First-principles data

amorphous SiO2 with 4.1 OH per nm², reaction [C6H4N3]* + MoO2Cl2 → Cl* + [C6H4N3]MoO2Cl at a full inhibitor layer of benzotriazole (bound by benzotriazole + OH* → C6H4N3* + H2O; 2.1 per nm²), less one molecule per cell,, 1.45 nm² cell
functional: rev-vdW-DF2//r2SCAN+rVV10
remark: not checked against measurements; an unconfirmed saddle; one patch of a glass that a learned potential made; the reference layer relaxed to a lower form; the slab has a lower form
transition-state energy (relative to the separated reactants): 0.84 eV
activation barrier (from the adsorbed state): 1.44 eV

amorphous Al2O3 with 7.2 OH per 100 Å² of surface, reaction O-H* + HfCl4 → O-HfCl3* + HCl at a full inhibitor layer of ethanol (bound by EtOH + OH* → C2H5O* + H2O; 5.4 per nm²), 1.11 nm² surface unit cell
functional: r2SCAN+rVV10
remark: not checked against measurements; one patch of a glass that a learned potential made; the slab has a lower form
transition-state energy (relative to the separated reactants): 0.03 eV
activation barrier (from the adsorbed state): 1.00 eV
shift of the transition-state energy by the inhibitor (inhibited less uninhibited surface, each at its best site): 1.72 eV
reaction energy (from the separated reactants to the adsorbed products): -0.02 eV
reaction energy (from the separated reactants to the separated products): -0.03 eV

bare W(110), reaction [C4H10O3P]H* + Mo(NtBu)2(NMe2)2 → [C4H10O3P]Mo(NtBu)2(NMe2)* + HNMe2 (Mo(NtBu)2(NMe2)2 = bis(tert-butylimido)bis(dimethylamido)molybdenum) at a full inhibitor layer of butylphosphonic acid (bound by BuPO3H2 → PC4H10O3* + ½ H2; 5.4 per nm²), less one molecule per cell,, 1.48 nm² cell
functional: r2SCAN+rVV10
remark: not checked against measurements; from a constrained structure, not a true saddle; other bonds change too; the reference layer relaxed to a lower form; the top may be a constrained point on the way into the layer
transition-state energy (relative to the separated reactants): 0.27 eV
activation barrier (from the adsorbed state): 0.95 eV

pristine Mo(110), reaction [O]* + Mo(CO)6 → [O]Mo(CO)5* + CO at a full inhibitor layer of CF3COOH (bound by CF3COOH → C2OF3* + O* + ½ H2; 3.9 per nm²), 1.54 nm² surface unit cell
functional: r2SCAN+rVV10
remark: not checked against measurements
transition-state energy (relative to the separated reactants): 1.60 eV
activation barrier (from the adsorbed state): 2.25 eV
reaction energy (from the separated reactants to the adsorbed products): 0.65 eV
reaction energy (from the separated reactants to the separated products): 0.75 eV

pristine Cu(111), reaction [C5H7O2]* + HfI4 → I* + [C5H7O2]HfI3* at a full inhibitor layer of acetylacetone (enol) (bound by Hacac → C5H7O2* + ½ H2; 2.7 per nm²), 1.48 nm² surface unit cell
functional: optB88-vdW//r2SCAN+rVV10
remark: not checked against measurements; from a constrained structure, not a true saddle; the top may be a constrained point on the way into the layer
transition-state energy (relative to the separated reactants): -0.35 eV

hydrogenated amorphous silicon nitride (SiN:H) with 20% H (modelled as Si44N62H26), reaction Si-N + H2O → Si-OH + H-N of one molecule with one Si-N bond, at one 1.79 Å bond picked for a low transition state and for a low product, with the attacked Si bonded to 1 H and 3 N, and the leaving N to 1 H and 2 Si at angles of 109° and 136° to the bond
functional: r2SCAN on r2SCAN+rVV10 geometries
remark: barely checked against measurements; the glass is a bond-switching model; probably about 0.2 eV too low, to judge by coupled cluster on molecules; includes a lasting rearrangement of the glass
transition-state energy (relative to the free gas and the empty glass): 0.14 eV

pristine Ru(0001), reaction [C6H17N2Si]* + Ru(dmpd)2 → dmpd* + [C6H17N2Si]Ru(dmpd)* (Ru(dmpd)2 = bis(2,4-dimethylpentadienyl)ruthenium) at a full inhibitor layer of bis(dimethylamino)dimethylsilane (bound by SiMe2(NMe2)2 → SiC6H17N2* + ½ H2; 1.9 per nm²), 1.57 nm² surface unit cell
functional: rev-vdW-DF2//r2SCAN+rVV10
remark: not checked against measurements; from a constrained structure, not a true saddle
transition-state energy (relative to the separated reactants): 3.16 eV
activation barrier (from the adsorbed state): 3.81 eV

OH-covered Cu2O(100) (5.6 bridging OH per nm²), a model for native Cu oxide, reaction O-H* + HfCl4 → O-HfCl3* + HCl at a full inhibitor layer of (dimethylamino)trimethylsilane (bound by SiMe3(NMe2) + H* → SiC3H9* + C2H7N; 2.8 per nm²), 1.43 nm² surface unit cell
functional: optB88-vdW//r2SCAN+rVV10
remark: not checked against measurements; from a constrained structure, not a true saddle; the products lie above the transition state
transition-state energy (relative to the separated reactants): 0.93 eV
shift of the transition-state energy by the inhibitor (inhibited less uninhibited surface, each at its best site): 1.61 eV

amorphous InGaZnO4 with 6.9 OH per 100 Å² of surface, reaction HfCl4 → HfCl3* + Cl* at a full inhibitor layer of (dimethylamino)trimethylsilane (bound by SiMe3(NMe2) + H* → SiC3H9* + C2H7N; 3.4 per nm²), 1.16 nm² surface unit cell
functional: ωB97M-V//r2SCAN+rVV10
remark: not checked against measurements; from a constrained structure, not a true saddle; one patch of a glass that a learned potential made; the slab has a lower form
transition-state energy (relative to the separated reactants): 0.68 eV
activation barrier (from the adsorbed state): 1.11 eV
shift of the transition-state energy by the inhibitor (inhibited less uninhibited surface, each at its best site): 2.62 eV

amorphous Si3N4, surface groups: 4.3 NH2/nm² + 4.3 NH/nm², reaction N-H* + HfCp2Me2 → N-Hf(C5H5)2Me* + CH4 (HfCp2Me2 = bis(cyclopentadienyl)dimethylhafnium) at a full inhibitor layer of acetic acid (bound by AcOH + NH2* → C2H3O2* + NH3; 4.3 per nm²), 1.16 nm² surface unit cell
functional: optB88-vdW//r2SCAN+rVV10
remark: not checked against measurements; from a constrained structure, not a true saddle; its edge-sharing tetrahedra may be unusually reactive; one patch of a glass that a learned potential made; the slab has a lower form
transition-state energy (relative to the separated reactants): 0.86 eV
activation barrier (from the adsorbed state): 1.94 eV
shift of the transition-state energy by the inhibitor (inhibited less uninhibited surface, each at its best site): 0.90 eV

amorphous Ta2O5 with 4.7 OH per nm², reaction O-H* + HfCl4 → O-HfCl3* + HCl at a full inhibitor layer of butylphosphonic acid (bound by BuPO3H2 + OH* → PC4H10O3* + H2O; 4.7 per nm²), less one molecule per cell,, 1.27 nm² cell
functional: HSE06-D3(BJ)//r2SCAN+rVV10
remark: not checked against measurements; an unconfirmed saddle; one patch of a glass that a learned potential made; the reference layer relaxed to a lower form; the slab has a lower form
transition-state energy (relative to the separated reactants): 0.41 eV
activation barrier (from the adsorbed state): 2.15 eV
shift of the transition-state energy by the inhibitor (inhibited less uninhibited surface, each at its best site): 1.97 eV

amorphous TiO2, reaction Ti-O + H2 → Ti-H + H-O of one molecule with one Ti-O bond, at one 2.22 Å bond picked as typical, with the attacked Ti bonded to 6 O, and the leaving O to 4 Ti at angles of 101°, 109° and 141° to the bond
functional: rev-vdW-DF2 on r2SCAN+rVV10 geometries
remark: barely checked against measurements; a learned potential made the glass; other bonds change too; probably about 0.2 eV too low, to judge by coupled cluster on molecules; the search is unsure in glasses with a metal; reducing the cations instead may be far more favourable; includes a lasting rearrangement of the glass
transition-state energy (relative to the free gas and the empty glass): 2.03 eV

pristine (100) surface of TiN, reaction WF6 → WF6* (between the inhibitors) at a full inhibitor layer of aniline (bound by aniline → C6H6N* + ½ H2; 4.5 per nm²), less one molecule per cell,, 1.78 nm² surface unit cell
functional: optB88-vdW//r2SCAN+rVV10
remark: not checked against measurements; the top may be a constrained point on the way into the layer
transition-state energy (relative to the separated reactants): -0.59 eV

a-MoO3 surface (4.1 OH nm⁻²) representing the native oxide of molybdenum, reaction O-H* + Hf(NMe2)4 → O-Hf(NMe2)3* + HNMe2 (Hf(NMe2)4 = tetrakis(dimethylamido)hafnium) at a full inhibitor layer of acetic acid (bound by AcOH + OH* → C2H3O2* + H2O; 4.1 per nm²), less one molecule per cell,, 1.46 nm² surface unit cell
functional: optB88-vdW//r2SCAN+rVV10
remark: not checked against measurements; a structure isn't fully relaxed; from a constrained structure, not a true saddle; one patch of a glass that a learned potential made; the reference layer relaxed to a lower form; the true top may be higher
transition-state energy (relative to the separated reactants): -1.65 eV

amorphous HfO2 with 6.7 OH per 100 Å² of surface, reaction O-H* + Hf(NMe2)4 → O-Hf(NMe2)3* + HNMe2 (Hf(NMe2)4 = tetrakis(dimethylamido)hafnium) at a full inhibitor layer of ethanethiol (bound by EtSH + OH* → C2H5S* + H2O; 3.3 per nm²), 1.19 nm² surface unit cell
functional: rev-vdW-DF2//r2SCAN+rVV10
remark: not checked against measurements; from a constrained structure, not a true saddle; one patch of a glass that a learned potential made
transition-state energy (relative to the separated reactants): 0.47 eV
activation barrier (from the adsorbed state): 1.15 eV
shift of the transition-state energy by the inhibitor (inhibited less uninhibited surface, each at its best site): 2.14 eV

organosilicate glass (SiCOH) with CH2 as a quarter of its bridges (modelled as Si32C16O48H32), reaction Si-O + HF → Si-F + H-O of one molecule with one Si-O bond, at one 1.63 Å bond picked as typical, with the attacked Si bonded to 4 O, and the leaving O to 2 Si at an angle of 128° to the bond
functional: r2SCAN+rVV10
remark: barely checked against measurements; the glass is a bond-switching model; probably about 0.2 eV too low, to judge by coupled cluster on molecules
transition-state energy (relative to the free gas and the empty glass): 1.10 eV
activation barrier (from the molecule's lowest state beside the bond): 1.55 eV

hydrogenated amorphous silicon carbide (a-SiC:H, 42 at.% H, Si40C44H60 cell), reaction Si-CH3 + NH3 → Si-NH2 + CH4 of one molecule with one Si-CH3 bond, at one 1.86 Å bond picked for a low product, with the attacked Si bonded to 4 C, and the leaving C to 3 H and 1 Si at angles of 107°, 113° and 114° to the bond
functional: PBE0-D3(BJ) on r2SCAN+rVV10 geometries
remark: barely checked against measurements; the glass is a bond-switching model; probably about 0.2 eV too low, to judge by coupled cluster on molecules
transition-state energy (relative to the free gas and the empty glass): 2.93 eV
activation barrier (from the molecule's lowest state beside the bond): 2.61 eV

amorphous Hf2Si2O5N2, reaction Hf-O + H2O → Hf-OH + H-O of one molecule with one Hf-O bond, at one 2.02 Å bond picked for a low transition state, with the attacked Hf bonded to 3 O and 2 N, and the leaving O to 3 Hf at angles of 122° and 133° to the bond
functional: PBE0-D3(BJ) on r2SCAN+rVV10 geometries
remark: barely checked against measurements; a learned potential made the glass; other bonds change too; probably about 0.2 eV too low, to judge by coupled cluster on molecules; the search is unsure in glasses with a metal; the attacked bond doesn't fully break
transition-state energy (relative to the free gas and the empty glass): -0.88 eV
activation barrier (from the molecule's lowest state beside the bond): 0.80 eV

amorphous SiOₓ with x = 1.5 (modelled as Si44O66), reaction Si-Si + H2O → Si-OH + H-Si of one molecule with one Si-Si bond, mean over 2 typical bonds
functional: r2SCAN on r2SCAN+rVV10 geometries
remark: barely checked against measurements; the glass is a bond-switching model; probably about 0.2 eV too low, to judge by coupled cluster on molecules; many such bonds gave no path
transition-state energy (relative to the free gas and the empty glass): 2.10 eV
activation barrier (from the molecule's lowest state beside the bond): 2.45 eV

fluorosilicate glass (SiOF) with 7% F (modelled as Si36F8O68), reaction Si-O + HCl → Si-Cl + H-O of one molecule with one Si-O bond, lowest found in a search over such bonds
functional: r2SCAN+rVV10
remark: barely checked against measurements; the glass is a bond-switching model; probably about 0.2 eV too low, to judge by coupled cluster on molecules
transition-state energy (relative to the free gas and the empty glass): 0.82 eV

bare Co(0001), reaction Ru(tmm)(CO)3 → C7H5O3Ru* + H* (by C-H scission; Ru(tmm)(CO)3 = tricarbonyl(trimethylenemethane)ruthenium) at a full inhibitor layer of aniline (bound by aniline → C6H6N* + ½ H2; 2.0 per nm²), less one molecule per cell,, 1.47 nm² cell
functional: r2SCAN+rVV10
remark: not checked against measurements; other bonds change too; the inhibitors move aside, over an unknown barrier; the top may be a constrained point on the way into the layer
transition-state energy (relative to the separated reactants): 0.02 eV
shift of the transition-state energy by the inhibitor (inhibited less uninhibited surface, each at its best site): 2.41 eV

clean Si(001)-(2×1), reaction NH3(g) → NH2* + H* (dissociative adsorption) at neighbouring atoms of two dimers in one row (bare Ge and bare Ge), surface cell area 2.36 nm²
functional: rev-vdW-DF2//r2SCAN+rVV10
remark: r2SCAN+rVV10 missed its lab check on barriers; a state with two lone dangling bonds may have a lower, spin-polarized form
transition-state energy (relative to the separated reactants): 0.12 eV
reverse barrier: 0.60 eV

amorphous SiO2 with one OH group per six Si atoms (Si36O75H6 model), reaction Si-OH + HCl → Si-Cl + H2O of one molecule with one Si-OH bond, for a single site chosen for its low-energy transition state, bond length 1.61 Å, the Si under attack bound to 4 O and the departing O to 1 H and 1 Si at 125° to that bond
functional: PBE0-D3(BJ) on r2SCAN+rVV10 geometries
remark: barely checked against measurements; the glass is a bond-switching model; probably about 0.2 eV too low, to judge by coupled cluster on molecules; the highest of 2 saddles
transition-state energy (relative to the free gas and the empty glass): 0.67 eV
activation barrier (from the molecule's lowest state beside the bond): 0.93 eV

amorphous SiBCN with 8% H (modelled as Si28B24N54C8H10), reaction B-N + H2O → B-OH + H-N of one molecule with one B-N bond, lowest found in a search over such bonds
functional: r2SCAN+rVV10
remark: barely checked against measurements; the glass is a bond-switching model; this glass's gap and easiest reactions may be those of defects; probably about 0.2 eV too low, to judge by coupled cluster on molecules; the attacked bond doesn't fully break
transition-state energy (relative to the free gas and the empty glass): -0.30 eV

bare Pt(111), reaction MoO2Cl2 → MoO2Cl* + Cl* at a full inhibitor layer of bis(dimethylamino)dimethylsilane (bound by SiMe2(NMe2)2 → SiC6H17N2* + ½ H2; 1.2 per nm²), less one molecule per cell,, 1.67 nm² cell
functional: r2SCAN+rVV10
remark: not checked against measurements
transition-state energy (relative to the separated reactants): -1.87 eV
shift of the transition-state energy by the inhibitor (inhibited less uninhibited surface, each at its best site): -0.27 eV
reaction energy (from the separated reactants to the adsorbed products): -2.11 eV

clean (001) surface of C54-TiSi2, reaction MoCl5 → MoCl4* + Cl* at a full inhibitor layer of butylphosphonic acid (bound by BuPO3H2 → PC4H10O3* + H*; 3.8 per nm²), less one molecule per cell,, 1.57 nm² surface unit cell
functional: r2SCAN+rVV10
remark: not checked against measurements; an unconfirmed saddle; other bonds change too; the slab has a lower form
transition-state energy (relative to the separated reactants): -2.85 eV
shift of the transition-state energy by the inhibitor (inhibited less uninhibited surface, each at its best site): 4.40 eV

amorphous Si2N2O network, reaction Si-O + H2 → Si-H + H-O of one molecule with one Si-O bond, scission of a representative 1.65 Å bond, with 1 O and 3 N around the attacked silicon and 2 Si subtending 115° at the leaving oxygen
functional: r2SCAN+rVV10
remark: barely checked against measurements; a learned potential made the glass; probably about 0.2 eV too low, to judge by coupled cluster on molecules
transition-state energy (relative to the free gas and the empty glass): 3.12 eV
activation barrier (from the molecule's lowest state beside the bond): 2.61 eV